Simulation summary

[GGA-PBEsol] Ag2CrInO4 (C2/m) (remark: not the ground state): transverse wave speed c_T in a polycrystalline solid = 2.285 km/s, θ_D from elastic constants = 325.8 K
[r²SCAN] ordered Ga0.5Al0.5As (P21/m): transverse wave speed c_T in a polycrystalline solid = 3.122 km/s, θ_D from elastic constants = 360.5 K
[GGA-PBEsol] GeHfO4 (P21/c): transverse wave speed c_T in a polycrystalline solid = 3.715 km/s, θ_D from elastic constants = 556.1 K
[HSE] Li4AgAu3Se4 (C2/m) (remark: doubtful: it relaxed to a cell whose proportions differ from the given one's by over 8%): transverse wave speed c_T in a polycrystalline solid = 1.174 km/s, θ_D from elastic constants = 140.2 K
[GGA-PBEsol] Fe3Al2Si (P4/mmm) (remark: doubtful: it relaxed to a cell whose proportions differ from the given one's by over 8%): transverse wave speed c_T in a polycrystalline solid = 4.508 km/s, θ_D from elastic constants = 669.7 K
[r²SCAN] In2AlGaTe4 (P1): transverse wave speed c_T in a polycrystalline solid = 1.441 km/s, θ_D from elastic constants = 148.6 K
[GGA-PBEsol] Au4Ag2ZnCd (I4/mmm): transverse wave speed c_T in a polycrystalline solid = 1.334 km/s, θ_D from elastic constants = 175.9 K
[Stillinger-Weber (force field)] Cd2HgZnSTe3 (Amm2): transverse wave speed c_T in a polycrystalline solid = 1.802 km/s, θ_D from elastic constants = 193.8 K
[MACE-MPA-0 (machine-learned potential)] Cs3Rb3Au4I2 (C2/m): transverse wave speed c_T in a polycrystalline solid = 1.018 km/s, θ_D from elastic constants = 92.12 K
[PET-OMAD-S (machine-learned potential)] ordered Al0.25In0.75Te (Pm-3m): transverse wave speed c_T in a polycrystalline solid = 1.715 km/s, θ_D from elastic constants = 188.4 K
[DFT-LDA] SrInCuS3 (Cmcm): transverse wave speed c_T in a polycrystalline solid = 2.140 km/s, θ_D from elastic constants = 265.9 K
[GGA-PBEsol] LuZr3 (Pmm2): transverse wave speed c_T in a polycrystalline solid = 2.398 km/s, θ_D from elastic constants = 277.8 K
[GGA-PBEsol] CaMg3Si2 (Pn-3m): transverse wave speed c_T in a polycrystalline solid = 4.024 km/s, θ_D from elastic constants = 463.4 K
[GGA-PBEsol] MnSn4 (Fmmm): transverse wave speed c_T in a polycrystalline solid = 2.075 km/s, θ_D from elastic constants = 239.2 K
[SevenNet-0 (machine-learned potential)] Y2In2SeS5 (P1): transverse wave speed c_T in a polycrystalline solid = 1.981 km/s, θ_D from elastic constants = 227.8 K
[GGA-PBEsol] aluminium vanadate (Cmcm): transverse wave speed c_T in a polycrystalline solid = 4.393 km/s, θ_D from elastic constants = 656.6 K
[DFT-LDA] Be4SeO3 (P-43m): transverse wave speed c_T in a polycrystalline solid = 5.323 km/s, θ_D from elastic constants = 847.3 K
[r²SCAN] GaAl5As6 (C222): transverse wave speed c_T in a polycrystalline solid = 3.389 km/s, θ_D from elastic constants = 394.7 K
[GGA-PBEsol] Ba2V2Se2OF2 (I4/mmm) (remark: not the ground state; doubtful: it relaxed to a cell whose proportions differ from the given one's by over 8%): transverse wave speed c_T in a polycrystalline solid = 2.772 km/s, θ_D from elastic constants = 351.5 K
[GGA-PBEsol] GaAl5Sb6 (C222): transverse wave speed c_T in a polycrystalline solid = 2.564 km/s, θ_D from elastic constants = 275.8 K
[GGA-PBEsol] InAl2P2Sb (Imm2): transverse wave speed c_T in a polycrystalline solid = 2.933 km/s, θ_D from elastic constants = 335.2 K
[PET-OMAD-S (machine-learned potential)] Ag2CdSnSe2S2 (Pm): transverse wave speed c_T in a polycrystalline solid = 1.410 km/s, θ_D from elastic constants = 161.3 K
[GGA-PBEsol] Ge5Si7 (P3m1): transverse wave speed c_T in a polycrystalline solid = 3.967 km/s, θ_D from elastic constants = 473.0 K
[PET-MAD-S 1.6 (machine-learned potential)] Al3ZnP2 (C2/m): transverse wave speed c_T in a polycrystalline solid = 2.167 km/s, θ_D from elastic constants = 286.4 K
[PET-OMat-S (machine-learned potential)] Zr2TiCo6Ge3 (Immm): transverse wave speed c_T in a polycrystalline solid = 2.547 km/s, θ_D from elastic constants = 358.7 K
[GGA-PBEsol] In2GaAlSe4 (C2): transverse wave speed c_T in a polycrystalline solid = 1.190 km/s, θ_D from elastic constants = 133.4 K
[GGA-PBEsol] Mg3CdZn2Se6 (P1): transverse wave speed c_T in a polycrystalline solid = 2.054 km/s, θ_D from elastic constants = 234.6 K, hole effective mass m_h* harmonically averaged over directions = 0.337 m0
[GGA-PBEsol] Ca4Al3GaAs4O4 (P1): transverse wave speed c_T in a polycrystalline solid = 2.180 km/s, θ_D from elastic constants = 273.9 K
[DFT-LDA] B2NP (Pmn21): transverse wave speed c_T in a polycrystalline solid = 8.040 km/s, θ_D from elastic constants = 1294 K
[GGA-PBEsol] HfSiGe2O8 (C2/m): transverse wave speed c_T in a polycrystalline solid = 4.373 km/s, θ_D from elastic constants = 678.7 K
[HISS] Al3GaC2O2 (Fmm2): transverse wave speed c_T in a polycrystalline solid = 5.197 km/s, θ_D from elastic constants = 766.5 K
[GGA-PBEsol] barium yttrium oxide (Fd-3m): transverse wave speed c_T in a polycrystalline solid = 2.555 km/s, θ_D from elastic constants = 331.7 K